{"compound": "uncovered GaN(10-10)", "system": "band of the symmetric Si-C stretch of CH3 bonded to Si (one mode per cell) at the reacting site after the step SiMe3(NMe2) → SiMe3* + NMe2*, simulation cell of 1.0 nm²", "method": "GGA-PBEsol", "remark": "not checked against measurements; the product may have lower forms; rough, from few k-points", "IR intensity per cell summed over both in-plane directions [km/mol]": 93}
{"compound": "amorphous In-Zn oxide (In:Zn = 1:3)", "system": "O atom (bonded to 4 Zn; 3.49 Å from the defect) at interstitial H (charge -1; as a hydroxyl; nearest metals Zn at 2.5 Å, Zn at 2.6 Å, Zn at 2.7 Å, Zn at 2.7 Å and In at 2.9 Å)", "method": "r2SCAN meta-GGA", "remark": "not checked against measurements; a learned potential made the glass; it may ionize in a larger cell; metals trap two of the electrons, and in HSE06 such forms are almost never as stable as charge +1; includes a lasting rearrangement of the glass; without the cell's charged background, about 0.2 eV higher per unit of positive charge; with the core hole its sign may differ", "O 1s BE shift (initial state only) vs. mean O BE of the defect-free film [eV]": -0.01, "initial-state chemical shift of the O 1s XPS binding energy from the same atom's defect-free value [eV]": -0.22}
{"compound": "a-InGaZnO (In:Ga:Zn = 1:4:1)", "system": "O atom (bonded to 1 In, 1 Ga and 1 Zn; 3.35 Å from the defect) at interstitial H (charge -1; as a hydroxyl; nearest metals Ga at 2.4 Å, Ga at 2.4 Å, Ga at 2.5 Å, In at 2.6 Å and Ga at 2.8 Å)", "method": "LAK on r2SCAN geometries", "remark": "such values missed their lab check; a learned potential made the glass; metals trap two of the electrons, and in HSE06 such forms are almost never as stable as charge +1; includes a lasting rearrangement of the glass", "¹⁷O NMR quadrupolar coupling parameter C_Q [MHz]": 3.08}
{"compound": "InGaZnO4", "space_group": "P2/m, #10", "system": "Zn-vacancy pair (Zn_Ga–V_Ga), ordered-cation model, N↑ − N↓ equivalent to 0 μB at q = -2 and 1 μB at q = -3, q = -2 not in its lowest-energy configuration but a metastable one", "method": "HISS", "remark": "one charge is never the lowest (negative U); may be a broken-symmetry spin state; a lower electronic state was found; the pair isn't bound at some charges; the carrier's state changes on the way, so the curve is extrapolated; the carrier changes its orbital on the way; from an extrapolated curve; such barriers missed their lab check, and real ones can be far lower", "ΔEb for electron capture, q = -2 (classical, from potential energy curves along the configuration coordinate) [eV]": 0.05}
{"compound": "Ta2N", "space_group": "P-31m, #162", "system": "diffusion of interstitial He, highest saddle point for diffusion in the (001) plane, He coordinated by 3 Ta and 1 N", "method": "r2SCAN meta-GGA", "minimum He-Ta distance [Å]": 1.82, "minimum He-N distance [Å]": 2.22, "He offset from the nearest ideal Ta position [Å]": 1.67, "He hop length [Å]": 1.20}
{"compound": "third transition state in the aqueous cleavage of the Ga-O bond of Ga(OH)2(H2O)-OZn(OH)(H2O)2 (a cluster model of an oxide of In, Ga, Zn or Sn, such as IGZO or ITO) by oxalic acid", "system": "3 further explicit waters, etchant at 1 mol/L, a path on which the metal first binds the new group; at this point: Ga-O breaks and H transfer", "method": "ωB97M-V/SMD//B3LYP-D4", "Wiberg index of the scissile Ga–O bond to the leaving group": 0.17, "IAO partial charge of the central Ga [e]": 1.29, "IAO charge q(O) of the leaving atom [e]": -0.99}
{"compound": "reaction cyclo[CH(SiI)CHCHCHCH]* → cyclo[CH(Si)CHCHCHCH]* + I* on Si-terminated C49-TiSi2(021) (axes a < c < b)", "method": "harmonic transition-state theory on rev-vdW-DF2", "remark": "this method missed its lab check on barriers; the barrier may be too low, as DFT didn't follow the whole path", "log10(kf/s⁻¹) at 200 °C": 9.0, "log10(kf/s⁻¹) at 300 °C": 9.6, "log10(kf/s⁻¹) at 400 °C": 10.0, "lg(k_rev/s⁻¹) at 300 °C, site-normalised, unit coverages": 3.7}
{"compound": "HfZrO4", "space_group": "Pc", "system": "Sc on Hf's site next to Sc on Hf's site, polar orthorhombic phase, Hf and Zr in alternate (001) planes, charge -1, spin 1/2, about C1 symmetry, nucleus: O with 1 Hf at 2.02 Å, 1 Zr at 2.12 Å and 1 Sc at 2.16 Å, 2.68 Å from the atom with the most spin", "method": "r2SCAN on HSE06 geometries", "remark": "this charge is never the stable one; in a test radical the isotropic part was over 25% off the all-electron value", "a_iso(¹⁷O) [MHz]": -9.73, "electron–nuclear dipolar coupling constant T for ¹⁷O (A∥ = A_iso + 2T) [MHz]": -10.1}
{"compound": "free-standing (001) slab of polar orthorhombic (Pca21) ZrO2 with 6 cation layers", "system": "polar axis c, 1×2 cell, 2 OH⁻ on the positive face and 2 H⁺ on the negative face, co-doped with 1 La for Zr and 1 F for O per 53 Å² cell, dopants in the outermost cation layer at the positive face", "method": "r2SCAN on r2SCAN+rVV10 geometries", "remark": "not checked against measurements; sensitive to the arrangement of H", "E_vac offset change vs. undoped film (P+ face minus P− face) [eV]": 0.14}
{"compound": "amorphous ternary oxide containing indium and zinc in a mole ratio of 1 to 5", "system": "O atom (bonded to 4 Zn; 2.92 Å from the defect) at an O vacancy holding two H (charge +2; as one H on metal and a hydroxyl; the missing O was bonded to 4 Zn; nearest metals Zn at 1.9 Å, Zn at 2.0 Å, Zn at 2.2 Å, Zn at 2.4 Å and Zn at 2.7 Å)", "method": "LAK on r2SCAN geometries", "remark": "such values missed their lab check; a learned potential made the glass", "¹⁷O NMR quadrupolar coupling parameter C_Q [MHz]": 2.53}
{"compound": "reaction Ru(C2H5)Cp(CO)2* → Ru(C2H5)Cp(CO)* + CO* on Ru(0001) precovered with 7.5 CO per nm²", "system": "A = 1.59 nm²", "method": "RPBE//rev-vdW-DF2", "remark": "the reactant is unbound in this method, so this means little", "Ea from the adsorbed reactant [eV]": 0.38}
{"compound": "wurtzite ZnO", "system": "Ag-N pair (Ag_Zn–N_O), lowest-energy configuration for each charge state", "method": "HSE06 hybrid DFT", "remark": "not checked against measurements", "Fermi level above EV at which the stable charge state changes between 0 and -1, for a hydrostatic volume change of -1.5% [eV]": 1.292, "Fermi level above EV at which the stable charge state changes between 0 and -1, for a hydrostatic volume change of +1.5% [eV]": 1.290, "defect level E(0/-1) − Ev, (001) biaxial strain of -2% [eV]": 1.319, "defect level E(0/-1) − Ev, (001) biaxial strain of +2% [eV]": 1.283, "defect level E(0/-1) − Ev in the most stable orientation, uniaxially stressed along [100] to -1% strain [eV]": 1.293, "defect level E(0/-1) − Ev in the most stable orientation, uniaxially stressed along [100] to +1% strain [eV]": 1.288}
{"compound": "substitutional Ti–Te vacancy complex, with Ti at the Mo site, in freestanding monolayer 2H-MoTe2", "method": "dielectric-dependent range-separated hybrid r2SCAN", "remark": "such values missed their lab check", "(0/−) CTL above the VBM [eV]": 1.04, "(0/−) CTL below the CBM [eV]": 0.87, "(−/2−) CTL above the VBM [eV]": 1.35, "(−/2−) CTL below the CBM [eV]": 0.56}
{"compound": "MoP(PF3)4 adsorbed on Mo/N-terminated β-Mo2N(001)", "method": "rev-vdW-DF2", "remark": "this method missed its lab check; a pose with a barely broken bond is lower; some starts fell apart, so it may be short-lived", "formation energy ΔEf with respect to solid molybdenum and gaseous HF, PH3 and H2 [eV]": -11.46}
{"compound": "host O atom near the a-Al2O3/SnO(001) interface", "system": "6.0 Å into the amorphous Al2O3 from interface 1, total charge +1, reaction: O-H → H on another O, sought towards the channel's middle", "method": "r2SCAN+rVV10", "remark": "one path at one site in one model; the products have a lower arrangement; only H's modes are counted; not checked against measurements", "zero-point energy of the transition state minus that of the reactant state, with hydrogen [eV]": -0.127, "zero-point vibrational energy (ZPVE) correction to the forward barrier height, deuterium case [eV]": -0.090, "change in reverse barrier height due to zero-point energy, H case [eV]": -0.138, "change in reverse barrier height due to zero-point energy, D case [eV]": -0.098, "zero-point energy contribution to ΔE of reaction, with hydrogen [eV]": 0.011, "ZPE correction to ΔE_rxn with D in place of H [eV]": 0.008}
{"compound": "CH3CH2CH2C adsorbed on Ir(100)", "method": "rev-vdW-DF2", "net Bader charge of the adsorbate [e]": -0.31, "work-function difference between the surface with and without the adsorbate, one adsorbate per 1.19 nm² [eV]": -0.54, "highest unscaled harmonic adsorbate frequency ω_max [cm⁻¹]": 3009}
{"compound": "a-InGaZnO (In:Ga:Zn = 5:1:3)", "system": "O atom (neighbours Zn at 1.92 Å (which has 4 O), In at 2.06 Å (5 O), In at 2.18 Å (5 O), In at 2.59 Å (4 O); 3.6 Å from the defect) at an O vacancy (charge 0; the missing O was bonded to 2 In, 1 Ga and 1 Zn; nearest metals In at 1.7 Å, In at 1.9 Å, Zn at 2.6 Å, Ga at 3.2 Å and Ga at 3.3 Å), broadening width 1 eV, energies corrected to reproduce the experimental peak in ZnO", "method": "LAK with a full core hole on r2SCAN geometries", "remark": "not checked against measurements; a learned potential made the glass", "O K-edge absorption cross section at the 1st of 4 peaks [Mb]": 0.83, "O K-edge XANES peak height (absolute cross section, 2nd of 4 peaks) [Mb]": 0.61, "peak absorption cross section σ_peak at the oxygen K edge (3rd peak out of 4) [Mb]": 0.66, "σ_peak (O K-edge, peak 4 of 4) [Mb]": 0.36}
{"compound": "La/Nb-codoped ZrO2 in the antipolar Pbca phase, 6.25 cation% La and 6.25 cation% Nb", "system": "-2% biaxial strain relative to the polar phase's (001) plane, lowest-energy orientation for this phase, one Zr28La2Nb2O64 SQS cell", "method": "r2SCAN meta-GGA", "remark": "not checked against measurements", "ΔE vs. polar Pca21 film [meV per formula unit]": -33.0}
{"compound": "CH2CCH2 adsorbed on Al/Cu-terminated η2-CuAl(001) (axes b < c < a)", "method": "detailed balance with unit sticking on optB88-vdW//rev-vdW-DF2", "remark": "the same calculation in rev-vdW-DF2 missed its lab check on binding energies", "desorption rate constant at 200 °C, log10(k/s⁻¹)": -7.9, "desorption rate constant at 300 °C, log10(k/s⁻¹)": -3.4, "desorption rate constant at 400 °C, log10(k/s⁻¹)": -0.3}
{"compound": "Pt3Ge2", "space_group": "Cmcm, #63", "method": "TASK", "remark": "not checked against measurements; the lattice has imaginary phonons at 295 K in one or more functionals", "ballistic-limit conductance per cross-sectional area, current crossing the (111) plane [×10¹⁵ S/m²]": 0.675, "orientation-averaged ballistic conductance per unit area [×10¹⁵ S/m²]": 0.576}
{"compound": "an NbOI2-type monolayer of NbOBr2", "system": "at +2% strain along the halogen-bridged axis with the other axis held, uniform polarization reversal at fixed lattice, s is the path length over all atoms", "method": "r2SCAN+rVV10", "remark": "not checked against measurements", "ferroelectric displacement of the metal cations along the M–O chain axis at s = 0.03 Å [Å]": 0.10, "ferroelectric displacement of the metal cations along the M–O chain axis at s = 0.08 Å [Å]": 0.08, "ferroelectric displacement of the metal cations along the M–O chain axis at s = 0.13 Å [Å]": 0.05, "ferroelectric displacement of the metal cations along the M–O chain axis at s = 0.18 Å [Å]": 0.02, "ferroelectric displacement of the metal cations along the M–O chain axis at s = 0.23 Å [Å]": 0.00}
{"compound": "OH-terminated amorphous Ta2O5 (4.7 OH nm⁻²)", "system": "surface O atom (bonded to 2 Ta; 2.0 Å below the adsorbate-free surface's top heavy atom) beside the adsorbed product of the step O-H* + O-AlEt2* → (O)2AlEt* + C2H6 (earlier: AlEt3 monomer binds at O-H and loses Et as C2H6), θ = 0.79 nm⁻²", "method": "r2SCAN ΔSCF on r2SCAN+rVV10 geometries", "remark": "its lab check passed, but had no case like this; one small patch, and a learned potential made the glass; the surface is metastable, as it has a lower form; the product may have lower forms", "O 1s core ionization energy (relative to the vacuum level of the surface with no adsorbate, calibrated using one experimental peak) [eV]": 534.93, "oxygen 1s core-electron binding energy shift (ΔCEBE) from the same level in the substrate [eV]": -0.30, "O 1s core-level shift excluding final-state screening, relative to the same line of the substrate [eV]": -0.41, "relaxation contribution to the O 1s chemical shift with respect to the substrate peak [eV]": 0.11}
{"compound": "reaction Ni(CH2CHCH2)(Cp)* → Ni(cyclo[CCHCHCHCH])(CH2CHCH2)* + H* on Ni-terminated δ-Ni2Si(100) (axes b < a < c) precovered with 3.8 Cl per nm²", "system": "A = 1.05 nm²", "method": "optB88-vdW//rev-vdW-DF2", "remark": "the same calculation in rev-vdW-DF2 missed its lab check on clean surfaces' barriers; the layer rearranges into a higher form than its reference, and a lower one may exist", "Ea from the adsorbed reactant [eV]": 1.36, "saddle-point energy with respect to the gaseous reactant [eV]": -0.94}
{"compound": "β-Ga2O3", "system": "S on the O site (S_O), threefold-coordinated O site with two octahedral Ga neighbors, charge state +2, S relaxed off-site, no free-carrier scattering, 1×10²⁰ defects/cm³", "method": "PBEsol (partly with r2SCAN force constants) + T-matrix and Boltzmann transport", "remark": "the same calculation in r2SCAN missed its lab check on dopants that give free carriers; the defect's scattering is probably a little low", "mean inverse phonon lifetime at 1.5 THz from defect-induced force-constant changes alone [ns⁻¹]": 5.3, "mean inverse phonon lifetime at 2 THz from defect-induced force-constant changes alone [ns⁻¹]": 22, "mean inverse phonon lifetime at 3 THz from defect-induced force-constant changes alone [ns⁻¹]": 92, "mean inverse phonon lifetime at 4 THz from defect-induced force-constant changes alone [ns⁻¹]": 110, "mean inverse phonon lifetime at 6 THz from defect-induced force-constant changes alone [ns⁻¹]": 140}
{"compound": "amorphous ternary oxide containing indium and gallium in a mole ratio of 1 to 2", "system": "O atom (neighbours Ga at 1.80 Å (which has 4 O), Ga at 1.98 Å (5 O), In at 2.29 Å (6 O); 2.59 Å from the defect) at an O vacancy holding one H (charge +1; as H on metal; the missing O was bonded to 1 In and 3 Ga; nearest metals Ga at 1.9 Å, Ga at 1.9 Å, Ga at 2.4 Å, In at 2.7 Å and Ga at 3.2 Å)", "method": "r2SCAN ΔSCF", "remark": "not checked against measurements; a learned potential made the glass; without the cell's charged background, about 0.2 eV higher per unit of positive charge", "O 1s BE shift vs. mean O BE of the defect-free film [eV]": 0.11}
{"compound": "HfO2", "space_group": "Pca21", "system": "Sr on Hf's site next to Ta on Hf's site, charge 0, spin 1/2, about C1 symmetry, nucleus: Ta with 7 O at 1.85 to 2.27 Å, part of the defect, 3.71 Å from the atom with the most spin", "method": "DD-PBE0 on HSE06 geometries", "remark": "transition-metal guests' couplings missed their lab check; this charge is never the stable one; the electron may be partly the host's own; the isotropic part lacks core polarization", "tantalum-181 axial hyperfine constant (A∥ − a)/2 [MHz]": 0.12}
{"compound": "sapphire (Al2O3)", "system": "C-Si pair (C_O–Si_Al), lowest-energy configuration for each charge state", "method": "r2SCAN meta-GGA", "remark": "not checked against measurements", "lowest principal elastic dipole moment at charge -1 and EF = Ev (positive sign: defect expands the lattice) [eV]": 1.4, "intermediate principal value of the force dipole tensor (elastic dipole, positive for dilation of the crystal) in the -1 charge state, EF at the valence band top [eV]": 9.7, "maximum eigenvalue of the elastic dipole tensor Pij for q = -1 and EF = E_VBM (positive = expansive) [eV]": 13.3}
{"compound": "NiSi", "space_group": "Pnma, #62", "system": "vacancy-mediated migration of Be, substitutional on the Si site, paired with a Si vacancy, b < a < c setting", "method": "PBEsol on r2SCAN geometries", "remark": "not checked against measurements; activation energies built on it missed their lab check", "activation energy for migration in the [010] direction [eV]": 1.05, "upper-bound activation energy for migration in three dimensions [eV]": 1.58, "highest transition-state energy among the impurity hops, referenced to the ground-state impurity–vacancy complex [eV]": 1.05}
{"compound": "cubic Y2O3", "space_group": "Ia-3, #206", "system": "Si-vacancy pair (Si_Y–V_O), charge 0, spin 1/2, on the Y site with 6 O at a mean 2.28 Å, about C1 symmetry, nucleus: Y with 5 O at 2.17 to 2.33 Å, 3.95 Å from the atom with the most spin", "method": "PBEsol on HSE06 geometries", "remark": "this charge is never the stable one; the isotropic part lacks core polarization", "⁸⁹Y isotropic hyperfine coupling constant [MHz]": -24.5, "anisotropic ⁸⁹Y hyperfine parameter b (A∥ = a + 2b) [MHz]": -2.40}
{"compound": "amorphous carbon-doped silicon oxide (SiCOH) with a methyl/Si molar ratio of one third (represented by Si30C10O55H30)", "system": "reaction Si-CH3 + HBr → Si-Br + CH4 of one molecule with one Si-CH3 bond, representative scissile bond of 1.83 Å, attacked Si center bearing 3 O and 1 C, departing C bearing 3 H and 1 Si, angled 110°, 110° and 112° from that bond", "method": "r2SCAN+rVV10", "remark": "the glass is a bond-switching model", "ZPE correction to the energy of the reactant complex (relative to the isolated molecule and pristine glass) [eV]": 0.07, "transition-state ΔZPE with respect to the free molecule and the bare glass [eV]": 0.04, "change in zero-point energy on reaction, from the free gas and the empty glass to the reacted glass and the free by-product [eV]": 0.08}
{"compound": "wurtzite AlN", "space_group": "P63mc, #186", "system": "S-vacancy pair (S_N–V_N), charge -1, spin 1/2, about C1 symmetry, nucleus: N with 4 Al at 1.86 to 1.97 Å, 4.7 Å from the atom with the most spin", "method": "r2SCAN on HSE06 geometries", "¹⁴N NQCC [MHz]": -0.45, "atomic spin population (Voronoi partitioning) [electrons]": 0.042}
{"compound": "CH3-functionalized amorphous SiO2 (4.1 Si-CH3 per nm²)", "system": "one impact of a neutral 25 eV Kr atom, 0° incidence, line of flight 0.98 Å from a H atom sitting 1.2 Å above the top and 1.54 Å from another H atom sitting 1.4 Å above the top, T_slab = 0 K, depths below the topmost host atom (negative above)", "method": "r2SCAN molecular dynamics", "remark": "one trajectory, not a mean; a learned potential made the glass", "projectile depth position (t = 1.3 fs) [Å]": -4.13, "projectile depth position (t = 10.3 fs) [Å]": -3.44, "projectile depth position (t = 19.3 fs) [Å]": -2.77, "projectile depth position (t = 28.3 fs) [Å]": -2.15, "projectile depth position (t = 35.8 fs) [Å]": -1.67, "projectile depth position (t = 38.8 fs) [Å]": -1.50}